Formula  Space group  measured  Theory  Formation energy [eV/atom]
Yb7Au3  P63mc  -  r2SCAN  -0.65
MoO3·2H2O  No. 8  MoO3(H2O)2 (P21/c): formation enthalpy -1360 kJ/mol, or -1.41 eV/atom  r²SCAN+D4  -1.45